* Mg4ZrSnO8 (F-43m): rigid-ion Morse (force field) lowest optical phonon at the zone centre (negative if imaginary) 139.2 cm⁻¹
* ordered AlP<sub>0.5</sub>As<sub>0.5</sub> (No. 115), keeping the Ga<sub>2</sub>PAs lattice: PBEsol lowest optical phonon at the zone centre (negative if imaginary) 110.6 cm⁻¹, mean electronic relative permittivity 8.865, long-wavelength refractive index (mean over directions) 2.977
* Ga<sub>2</sub>InYO<sub>6</sub> (No. 155): SevenNet-0 (machine-learned potential) lowest optical phonon at the zone centre (negative if imaginary) -155.5 cm⁻¹
* ZrSiC<sub>2</sub> (No. 160): LDA lowest optical phonon at the zone centre (negative if imaginary) 133.0 cm⁻¹